First-principles data

compound	space group	theory	result
LaYSc2O6	P-3m1, No. 164	LDA	D_calc 5.014 g/cc; nearest-neighbor distance averaged over all atoms 2.087 Å; length of lattice vector a 3.620 Å; c-axis length 12.07 Å; ⟨d⟩ from the Sc site to its 2 NNs 2.012 Å
Nb4IrCu3	P4/mmm	PBEsol	D_calc 10.60 g/cc; nearest-neighbor distance averaged over all atoms 2.731 Å; length of lattice vector a 5.476 Å; c-axis length 3.941 Å; ⟨d⟩ from the Nb site to its 8 NNs 2.748 Å